Calculated properties

1. AgF5GaRb (Pmmm, No. 47), fixed RbKGaF5 cell: HSE06+BSE binding energy of the first direct exciton 2.982 eV
2. Ta4Nb3 (P6/mmm): GGA-PBEsol heat of formation 0.15 eV/atom
3. CNTiV (R3m, No. 160): GGA-PBEsol ab-plane ρ × λ 8.037 10⁻¹⁶ Ω m², out-of-plane (c-axis) ρλ product 13.54 10⁻¹⁶ Ω m²
4. CdSe3TeZn3 (Cm, No. 8): HSE calculated bandgap energy 1.29 eV